Simulation summary

PBE predicts that the (010) surface of ZrW2TiC4 (C2/m) (6.2 Å film) has a surface energy σ of 2.8 J/m2.
WC gives theta-tantalum mononitride(11-20) (10.2-Å-thick slab) an electronic DOS in a window of about ±0.2 eV centered on the Fermi energy of 0.425 states/eV per atom.